Computed values

| compound | symmetry | system | functional | remark | ΔBE(As 3d) vs. defect-free bulk [eV] |
|---|---|---|---|---|---|
| zinc-blende GaAs | F-43m | Mg on Ga's site next to interstitial H, charge 0, atom: As with 1 H at 1.52 Å and 3 Ga at 2.46 to 2.49 Å, 1.5 Å from the defect | HSE06 ΔSCF on r2SCAN geometries | such values missed their lab check; one k-point can split like atoms by about 0.3 eV | 0.69 |